Crystal & Space group & System & Method & Atomic volume [A^3/atom] \\
\hline
Mo$_{2}$Ru$_{4}$AgAl & R$\bar{3}$m, rhombohedral & [0001] axis strained uniaxially by -3.6% & DFT-LDA & 13.8 \\